We ran r2SCAN on a Zn atom (bonded to 4 O; 3.76 Å from the defect) at interstitial H (charge -1; as H on metal; nearest metals Zn at 1.6 Å, In at 2.1 Å, Ga at 2.3 Å, Ga at 2.9 Å and Ga at 3.0 Å) in amorphous InGaZnO4 (cooled at 270 K/ps) (remark: such values missed their lab check; a learned potential made the glass; usually not the lowest form at this charge) and found that its ⁶⁷Zn quadrupolar coupling constant C_Q is 15.8 MHz and its η (EFG) is 0.76.